First-principles data

Formula & Space group & System & Functional & Electron affinity χ [eV] & measured \\
\hline
ordered AlP0.6As0.4 & Imm2, No. 44 & (100) surface plane, 7.9 Å slab & PBE+D3(BJ) & 4.17 & - \\
CdCl2-type CoCl2 & - & two-dimensional (2D) nanosheet, number of layers: 2 & MS2 & 5.17 & - \\
MgIn2Se4 & R-3m & sheet, 1 layer & DFT (r2SCAN) & 4.33 & - \\
ordered Hf0.5Ti0.5O2 & P-42_1m, No. 113 & (100) surface plane, 9.5 Å slab & DFT (PBE) & 4.53 & - \\
ordered Hg0.4Zn0.6S & - & slab cut parallel to the (11-20) plane, film thickness ~8 Å, plane indexed on the ordered lattice & PBE0@PBE & 3.77 & - \\
KF & Fm-3m, No. 225 & (001) surface plane, 8.1 Å slab & DFT (r2SCAN) & 0.42 & - \\
Cu3In2AlO6 & C2/m, No. 12 & (100) surface plane, 15.2 Å slab & DFT (PBEsol) & 4.61 & - \\
rutile-type SiO2 & - & (001) surface plane, 9.4 Å slab & HSE06@PBE & 3.64 & SiO2 (amorphous): electron affinity = 0.9 eV (300 K, approximate) \\